Calculated properties

compound	space group	method	remark	largest local moment [μB]	magnetization [T]	absolute value of the spin polarization at E_F [%]	lowest energy among non-FM spin configurations, referenced to FM [meV per magnetic atom]
Gd2Mn2Si2C	C2/m	r2SCAN	the magnetic order is undecided	7.00	1.39	24	-84